Calculated properties

Compound, Case, Method, Remark, Result
gas-phase reaction SiCl3(CH2CH2CH3) + Si(NH2)(OSiH3)3 → Si(OSiH3)3(NHSiCl2(CH2CH2CH3)) + HCl, second reactant: a molecular model of an amino group on oxide; surface modeled: silicon oxynitride, r²SCAN-D4//ωB97X-D3(BJ), not checked against measurements, ΔH‡(298 K) relative to separated reactants on the singlet surface 49.2 kJ mol⁻¹
gas-phase reaction MoO2Cl2 + C6H5OH → MoO(OC6H5)(OH)Cl2, "second reactant: a molecular model of a phenolic hydroxyl; surface modeled: an oxidised carbon mask, or a resist", PBE0-D3(BJ)//ωB97X-D3(BJ), not checked against measurements, ΔH‡(298 K) relative to separated reactants on the singlet surface 61.8 kJ mol⁻¹
gas-phase reaction Si(NCO)4 + HF → SiF(NCO)3 + HNCO, -, ωB97M(2)//PBE0-D3(BJ), not checked against measurements; the barrier from the reactants' complex may be much higher, "HTS − ΣH(separated reactants) at 298 K, one step 94.9 kJ mol⁻¹"
gas-phase reaction Al(CH3)3 + SiH3OH → Al(OSiH3)(CH3)2 + CH4, "second reactant: a molecular model of a lone silanol, in its smallest model; surface modeled: silica", PBE0-D3(BJ)//ωB97X-D3(BJ), not checked against measurements, ΔH‡(298 K) relative to separated reactants on the singlet surface -33.3 kJ mol⁻¹
gas-phase formation of TaClI4 and HI from TaI5 and HCl by protonolysis, -, CCSD(T)//ωB97X-D3(BJ), "the same calculation in ωB97M-V missed its lab check on activation energies; its basis overbinds saddles with such heavy atoms, so the barrier is probably too low", ΔH‡(298 K) relative to separated reactants on the singlet surface 14.5 kJ mol⁻¹
gas-phase reaction Ti(N(CH3)2)4 + C6H5OH → Ti(OC6H5)(N(CH3)2)3 + HN(CH3)2, "second reactant: a molecular model of a phenolic hydroxyl; surface modeled: an oxidised carbon mask, or a resist", r²SCAN-D4//ωB97X-D3(BJ), not checked against measurements, ΔH‡(298 K) relative to separated reactants on the singlet surface -29.8 kJ mol⁻¹
the gas-phase reaction ReO3(OiPr) → ReO3H + Me2CO, -, ωB97M(2)//PBE0-D3(BJ), not checked against measurements, "enthalpy of activation, ΔH‡, at T = 298 K for one step 204.6 kJ mol⁻¹"
gas-phase oxidative addition of H2 to CuI to form CuH2I, -, CCSD(T)//ωB97X-D3(BJ), "the same calculation in ωB97M-V missed its lab check on activation energies; a large T1 diagnostic; its basis overbinds saddles with such heavy atoms, so the barrier is probably too low", activation enthalpy at 298 K relative to the separated reactants on the triplet surface 329.4 kJ mol⁻¹
gas-phase reaction Si3H8 → SiH3SiSiH3 + H2, -, RPBE//PBE0-D3(BJ), the same calculation in ωB97M-V missed its lab check on main-group barriers; the saddle lies below the separated products, ΔH‡ at 298 K for one step 179.8 kJ mol⁻¹
gas-phase reaction SbH2(NiPr2) → SbH2(NHiPr) + propene, -, CCSD(T)//PBE0-D3(BJ), not checked against measurements, "enthalpy of activation, ΔH‡, at T = 298 K for one step 259.2 kJ mol⁻¹"
the gas-phase reaction BH2(NEtMe) → BH2(NHMe) + C2H4, -, r²SCAN-D4//PBE0-D3(BJ), not checked against measurements, "enthalpy of activation, ΔH‡, at T = 298 K for one step 340.3 kJ mol⁻¹"
gas-phase reaction MoOBr3 + H2 → Mo(O)HBr2 + HBr, -, ωB97M(2)//PBE0-D3(BJ), not checked against measurements, "HTS − ΣH(separated reactants) at 298 K, one step 110.1 kJ mol⁻¹"
gas-phase reaction HfCl4 + Si(NH2)(OSiH3)3 → Hf(NH2)Cl3 + SiCl(OSiH3)3, second reactant: a molecular model of an amino group on oxide; surface modeled: silicon oxynitride, PW6B95-D3(BJ)//ωB97X-D3(BJ), "not checked against measurements; the saddle lies below the separated products; another of the model's groups binds in the highest saddle, which may lie too low", ΔH‡(298 K) relative to separated reactants on the singlet surface -12.0 kJ mol⁻¹
gas-phase reaction HfCl4 + Si(OCH3)(OSiH3)3 → Hf(OSi(OSiH3)3)Cl3 + CH3Cl, second reactant: a molecular model of a methoxy group; surface modeled: silica, PBE0-D3(BJ)//ωB97X-D3(BJ), "not checked against measurements; another of the model's groups binds in the highest saddle, which may lie too low", ΔH‡(298 K) relative to separated reactants on the singlet surface 141.3 kJ mol⁻¹
gas-phase formation of Hf(HCOO)F3 and HF from HfF4 and HCOOH by protonolysis, -, CCSD(T)//ωB97X-D3(BJ), "the same calculation in ωB97M-V missed its lab check on activation energies; the saddle lies below the separated products; its basis overbinds saddles with such heavy atoms, so the barrier is probably too low", ΔH‡(298 K) relative to separated reactants on the singlet surface -22.9 kJ mol⁻¹
gas-phase reaction Al(CH3CH(CH3)O)I2 → AlHI2 + CH3C(CH3)O, -, r²SCAN-D4//PBE0-D3(BJ), the same calculation in ωB97M-V missed its lab check on main-group barriers; the saddle lies below the separated products, ΔH‡ at 298 K for one step 105.1 kJ mol⁻¹